{"compound": "Ge₄SiS₆", "space_group": "#9", "method": "r2SCAN and r2SCAN+rVV10", "remark": "signs depend on the cell's orientation", "electronic term of the EO tensor element r33 [pm/V]": 0.95, "electronic term of the EO tensor element r42 [pm/V]": -0.47, "electronic term of the EO tensor element r21 [pm/V]": -0.08, "electronic term of the EO tensor element r51 [pm/V]": -0.57, "electronic term of the EO tensor element r53 [pm/V]": -0.13, "electronic term of the EO tensor element r31 [pm/V]": -0.09}